We ran GFN1-xTB (tight binding) on tetragonal SiGe (P4_322, tetragonal) (under uniaxial strain of +1.2% in the [001] direction) and found that its strain energy per atom is 0.842 meV atom⁻¹ and its stress along the uniaxial loading direction (positive for tension) is 0.984 GPa.

When Mg3V2O8 (Cmce) (+1% biaxial strain in the (001) plane, other dimensions held) is calculated with r2SCAN meta-GGA, the wavenumber of the lowest-lying optical phonon at the Brillouin zone centre (negative if imaginary) is 144.2 cm-1, the direction-averaged optical dielectric constant is 3.537 and the mean long-wavelength refractive index is 1.881.

When rhombohedral Sc2SeTe2 (R-3m, rhombohedral) is calculated with optB86b-vdW, the average volume per atom is 26.9 A^3/atom.

When CuPt-type AgPt is calculated with r2SCAN meta-GGA, the average volume per atom is 16.0 A^3/atom.

We ran MACE-MPA-0 (machine-learned potential) on AuNiO2 (P63/mmc) and found that its wavenumber of the lowest-lying optical phonon at the Brillouin zone centre (negative if imaginary) is 53.51 cm-1.

We ran r2SCAN meta-GGA on tetragonal ReK2RbO4 (I-4, tetragonal) ((001)-plane biaxial strain: +0.8%) (remark: without LO-TO splitting) and found that its highest Γ-point phonon frequency is 858 cm-1.

We ran HSE06 hybrid DFT on Fe3GaSi2 (P6/mmm) (+0.8% biaxial strain in the (0001) plane) and found that its computed band gap Eg is 0.00 eV.

We ran DFT (PBEsol) on orthorhombic Sc3SeP2 (Immm, orthorhombic) and found that its cell length a is 3.735 Å, its b-axis length is 5.298 Å, its length of lattice vector c is 11.27 Å, its crystal density is 4.107 g cm⁻³ and its average nearest-neighbor distance is 2.602 Å.

When antimonselite (Sb2Se3) ((010)-plane biaxial strain: -2%) is calculated with rVV10, the wavenumber of the lowest-lying optical phonon at the Brillouin zone centre (negative if imaginary) is 14.45 cm-1.

We ran HSE06 hybrid DFT on tetragonal Au2IrCr (P4/mmm, tetragonal) and found that its average volume per atom is 15.8 A^3/atom.

We ran HSE06 hybrid DFT on cubic AuCa2Sb (Fm-3m, cubic) and found that its computed minimum direct band gap is 0.355 eV.

We ran PET-MAD-S 1.6 (machine-learned potential) on monoclinic Hg3STe2 (C2, monoclinic) and found that its highest Γ-point phonon frequency of the simulation cell is 321.8 cm-1.